Computed values

GGA-PBEsol predicts that Pb2Ge2STe3 [No. 160] has a lowest optical phonon at the zone centre (negative if imaginary) of 28.66 cm⁻¹.

HSE06+D3(BJ) predicts that TiMoSSe3 [No. 156] has a lowest optical phonon at the zone centre (negative if imaginary) of 34.00 cm⁻¹.

GGA-PBEsol predicts that LiLaTe2 [No. 166] has a lowest optical phonon at the zone centre (negative if imaginary) of 90.25 cm⁻¹, a mean electronic relative permittivity of 8.790, a long-wavelength refractive index (mean over directions) of 2.965 and a birefringence (extraordinary less ordinary index) of -0.153.

SevenNet-l3i5 (machine-learned potential) gives CdCu2Zn2Se5 [No. 160] a lowest optical phonon at the zone centre (negative if imaginary) of 19.32 cm⁻¹.

LDA gives CdGaAsTe [No. 160] a lowest optical phonon at the zone centre (negative if imaginary) of 36.88 cm⁻¹.

GGA-PBEsol predicts that W10AgAu [No. 12] (at the lattice parameters of Ta10AgAu) has a lowest optical phonon at the zone centre (negative if imaginary) of 32.05 cm⁻¹.

PET-OMAD-S (machine-learned potential) predicts that GaAlAsSb [P3m1] has a lowest optical phonon at the zone centre (negative if imaginary) of 36.18 cm⁻¹, a mean lattice thermal conductivity at 300 K of 14.72 W/(m K), a lattice thermal conductivity across the c axis at 300 K of 17.07 W/(m K), a lattice thermal conductivity along the c axis at 300 K of 10.03 W/(m K) and a mean lattice thermal conductivity at 300 K with a single isotope of each element of 14.92 W/(m K).

PBE0 gives silver aluminium selenide [No. 156] (uniaxial strain ∥ [1-100]: -1.5%) a lowest optical phonon at the zone centre (negative if imaginary) of 36.92 cm⁻¹.

GGA-PBEsol predicts that BaAgBi [No. 194] has a lowest optical phonon at the zone centre (negative if imaginary) of 27.99 cm⁻¹.

r²SCAN gives In5As4Sb [No. 119] a lowest optical phonon at the zone centre (negative if imaginary) of 37.96 cm⁻¹, a mean lattice thermal conductivity at 300 K of 12.92 W/(m K), a lattice thermal conductivity across the c axis at 300 K of 14.58 W/(m K) and a mean lattice thermal conductivity at 300 K with a single isotope of each element of 12.95 W/(m K).

rVV10 predicts that HfSnS3Te [No. 156] has a lowest optical phonon at the zone centre (negative if imaginary) of 15.45 cm⁻¹.

r²SCAN gives ZrMn2O6 [No. 162] (under an applied pressure of 7.5 GPa) (remark: not the ground state) a lowest optical phonon at the zone centre (negative if imaginary) of 209.8 cm⁻¹.

r²SCAN gives Mg2Zn3S4Se [No. 44] a lowest optical phonon at the zone centre (negative if imaginary) of 52.33 cm⁻¹, a mean electronic relative permittivity of 4.844 and a long-wavelength refractive index (mean over directions) of 2.201.

GGA-PBEsol gives Sc4SnO8 [No. 12] a lowest optical phonon at the zone centre (negative if imaginary) of 96.22 cm⁻¹, a mean electronic relative permittivity of 4.383 and a long-wavelength refractive index (mean over directions) of 2.094.

GGA-PBEsol gives TiRu4Pt [F-43m] (on the lattice of TiCo4Pt) a lowest optical phonon at the zone centre (negative if imaginary) of -147.9 cm⁻¹.

GGA-PBEsol predicts that Al3BN4 [P-43m] (at 3 GPa) has a lowest optical phonon at the zone centre (negative if imaginary) of 331.7 cm⁻¹, a mean electronic relative permittivity of 4.871, a long-wavelength refractive index (mean over directions) of 2.207 and a birefringence (extraordinary less ordinary index) of 0.000.

r²SCAN predicts that ilmenite-type zinc metagermanate (-2.4% (0001) biaxial strain) has a lowest optical phonon at the zone centre (negative if imaginary) of 140.2 cm⁻¹, a mean electronic relative permittivity of 3.917, a long-wavelength refractive index (mean over directions) of 1.979 and a birefringence (extraordinary less ordinary index) of -0.005.

GGA-PBEsol gives BeCdSi2As4 [No. 82] a lowest optical phonon at the zone centre (negative if imaginary) of 70.57 cm⁻¹.

PET-OMAD-S (machine-learned potential) gives silicon carbide [No. 156] a lowest optical phonon at the zone centre (negative if imaginary) of 160.9 cm⁻¹.

PET-OMat-S (machine-learned potential) gives NbTiSi4 [No. 38] a lowest optical phonon at the zone centre (negative if imaginary) of 147.7 cm⁻¹.

GGA-PBEsol predicts that Pd2Ni2GeSi [P4mm] has a lowest optical phonon at the zone centre (negative if imaginary) of 115.6 cm⁻¹, a resistivity from phonons at 300 K (in the basal plane) of 10.81 μΩ cm, a resistivity from phonons at 300 K (along c) of 11.29 μΩ cm, an electron-phonon coupling constant λ of 0.119 and an electrons' mean free path at 300 K of 26.60 nm.

GGA-PBEsol gives In5Ga2P3Sb4 [No. 160] (remark: metallic, and in good metals electrons carry most of the heat; the lattice part leaves out scattering by electrons, so may be too high) a lowest optical phonon at the zone centre (negative if imaginary) of 22.05 cm⁻¹, a mean lattice thermal conductivity at 300 K of 3.913 W/(m K), a lattice thermal conductivity along the c axis at 300 K of 3.211 W/(m K) and a mean lattice thermal conductivity at 300 K with a single isotope of each element of 3.925 W/(m K).

GGA-PBEsol predicts that Sc4RuCo [I422] has a lowest optical phonon at the zone centre (negative if imaginary) of 76.84 cm⁻¹.

r²SCAN gives TaW5 [No. 65] a lowest optical phonon at the zone centre (negative if imaginary) of 152.6 cm⁻¹.